Crystal	Symmetry	Case	Theory	Remark	Result
BaSrCu3O5	Pm	-	DFT (PBEsol)	-	volume 14 Å³/atom
Ba3SrNb2O9	P-3m1, #164	[0001], [11-20] shear strain component = +4.5%	DFT (r2SCAN)	doubtful	me* 0.86 m₀